Simulation summary

When a (100)-oriented orthorhombic ZnGeN2 surface (5.5 Å film) is calculated with DFT-PBE, the conduction band minimum below the vacuum level is 4.1 eV.

We ran PBEsol+D3(BJ) on bismuth-site silicon (3-fold site) in β-BiI (1 in 12) (remark: doubtful: it includes the strain energy of another functional's geometry) and found that its substitution energy E_sub is 1.3 eV.

We ran DFT-PBEsol on copper-site cobalt in CuAl in P4/mmm (under +1.5% of biaxial strain in the (001) plane, 1 in 16) and found that its near-Fermi-level density of states (DOS, window half-width ≈ 0.4 eV) is 0.261 states/eV per atom.

When a neutral Sc-on-Sn antisite in ScLiSn in F-43m (24-atom cell, from the pure elements) is calculated with TPSS (remark: doubtful: it includes the strain energy of another functional's geometry), the E_f is 4.2 eV.

We ran PET-MAD-S 1.6 (machine-learned potential) on TiTaRu2 in P4/mmm and found that its volume per atom is 15 Å³ per atom.

When neutral antisite aluminum on the arsenic sublattice in ordered AlAs0.5P0.5 in P-4m2 (32-atom cell, from the pure elements) is calculated with DFT-PBE, the E_f is 3.8 eV.

When an ultrathin sheet of 1T-VS2 (4 layers) is calculated with LDA (VWN), the near-Fermi-level density of states (DOS, window half-width ≈ 0.2 eV) is 0.735 states/eV per atom.

When VNbO4 in I-4m2 is calculated with DFT-PBEsol, the lattice parameter a is 3.857 Å, the cell length c is 9.646 Å, the crystallographic density D_x is 4.811 g/cm³, the average nearest-neighbor distance is 1.969 Å and the separation of the closest pair of atoms is 1.967 Å.